DFT results

We ran rSCAN on rhombohedral ordered Zr1.5Ti1.5Hg (R32) ((10-10) biaxial strain, ε = -1%) and found that its calculated band gap is 0.0 eV.